gallium phosphide GaP (F-43m), interstitial sodium at a coherent (111) twin boundary, rotation-type twin boundary, +1 charge state, with respect to its preferred bulk site on the energetically favored side of the polar interface
functional: PBEsol on rescaled r²SCAN geometries (VASP)
remark: not checked against measurements; uncertain by about 0.005 eV from the potential step across the fault
site energy (0.1 Å from the fault's middle towards the anion face, beside 3 P and 3 Ga): -0.520 eV

aluminum nitride AlN (F-43m), Te substituting for N at an intrinsic stacking fault (ISF) on (111), +1 charge state, referenced to the corresponding bulk site on the energetically favored side of the polar fault
functional: r²SCAN (VASP)
remark: not checked against measurements; uncertain by about 0.02 eV from the potential step across the fault
site energy (0.3 Å from the fault's middle towards the anion face, in hexagonal stacking): 0.617 eV
site energy (2.2 Å from the fault's middle towards the cation face, in hexagonal stacking): 0.080 eV
site energy (2.8 Å from the fault's middle towards the anion face, in cubic stacking): 0.572 eV
site energy (4.7 Å from the fault's middle towards the cation face, in cubic stacking): -0.250 eV
site energy (12.3 Å from the fault's middle towards the cation face, in cubic stacking): 0.006 eV

Ag (Fm-3m), substitutional Si solute on the Ag site at a coherent (111) twin boundary, vs. its position in the bulk host
functional: r²SCAN (VASP)
remark: not checked against measurements
site energy (0.0 Å from the fault's middle, in hexagonal stacking): -0.026 eV
site energy (2.4 Å from the fault's middle, in cubic stacking): -0.005 eV
site energy (4.8 Å from the fault's middle, in cubic stacking): 0.000 eV